* V₂ScMgO₆ (space group P1, triclinic): r²SCAN+U net moment 0.30 μB/atom